{"formula": "amorphous In-Ga-O with In:Ga = 1:5", "case": "Ga atom (bonded to 4 O; 3.94 Å from the defect) at interstitial H (charge +1; as a hydroxyl; nearest metals Ga at 2.3 Å, In at 2.6 Å, Ga at 2.7 Å, In at 2.9 Å and In at 2.9 Å)", "xc": "DFT-r2SCAN", "remark": "not checked against measurements; a learned potential made the glass; without the cell's charged background, about 0.2 eV higher per unit of positive charge; with the core hole its sign may differ", "initial-state Ga 1s binding energy relative to the average for gallium in the defect-free film [eV]": 0.18, "initial-state contribution to the Ga 1s binding energy shift, referenced to the same atom with no defect present [eV]": 0.12}
{"formula": "amorphous Ga-Zn-O with Ga:Zn = 5:1", "case": "Ga atom (bonded to 5 O; to 4 O without the defect; 2.63 Å from the defect) at interstitial H (charge +1; as a hydroxyl; nearest metals Ga at 2.4 Å, Zn at 2.6 Å, Ga at 2.6 Å, Zn at 3.1 Å and Ga at 3.1 Å)", "xc": "DFT-r2SCAN", "remark": "not checked against measurements; a learned potential made the glass; includes a lasting rearrangement of the glass; without the cell's charged background, about 0.2 eV higher per unit of positive charge; with the core hole its sign may differ", "initial-state Ga 1s binding energy relative to the average for gallium in the defect-free film [eV]": -0.14, "initial-state contribution to the Ga 1s binding energy shift, referenced to the same atom with no defect present [eV]": -0.21}
{"formula": "amorphous mixed oxide of indium, gallium and zinc in the atomic proportions 1:4:1", "case": "Ga atom (bonded to 4 O and 1 H; to 4 O without the defect; 1.71 Å from the defect) at an O vacancy holding one H (charge +1; as H on metal; the missing O was bonded to 3 Ga; nearest metals Ga at 1.7 Å, Ga at 1.9 Å, Ga at 2.4 Å, Ga at 3.6 Å and Ga at 3.8 Å)", "xc": "DFT-r2SCAN", "remark": "not checked against measurements; a learned potential made the glass; without the cell's charged background, about 0.2 eV higher per unit of positive charge; with the core hole its sign may differ", "initial-state Ga 1s binding energy relative to the average for gallium in the defect-free film [eV]": 0.59, "initial-state contribution to the Ga 1s binding energy shift, referenced to the same atom with no defect present [eV]": 0.82}